With PBEsol, we obtain for trigonal GaY3Zn2 in #164 (remark: without LO-TO splitting) a top optical phonon of 174 cm-1.

With PET-OMat-S (machine-learned potential), we obtain for cubic CoFeMoSi in #216 a longitudinal speed of sound in a polycrystal of 6.195 km/s, a transverse speed of sound in a polycrystal of 2.710 km/s and an elastic Debye temperature of 396.2 K.

Calculations on orthorhombic CuO2Sr (+3.6% shear strain between [010] and [001]) with SG4 yield a density of states within about 0.2 eV of the Fermi level of 0.172 states/eV per atom, an energy relative to the unstrained cell of 4.144 meV/atom and a shear stress of 2.604 GPa.

Calculations on orthorhombic ordered Si0.5Ge0.5 in #38 with r²SCAN yield a lowest optical phonon at the zone centre (negative if imaginary) of 75.83 cm⁻¹.

Calculations on tetragonal MgMoRh2 in #123 with PET-OMat-S (machine-learned potential) yield an energy of formation of -0.3 eV/atom.

Calculations on NiAu3Al8 in Pm-3m with MS-B86bl yield an energy of formation of -0.5 eV/atom.

With optPBE-vdW, we obtain for W2TiC2Si in Amm2 a density of states within about 0.2 eV of the Fermi level of 0.699 states/eV per atom.

With evGW0@r2SCAN, we obtain for tetragonal AgCdO4P in #82 a theoretical smallest direct gap of 4.696 eV.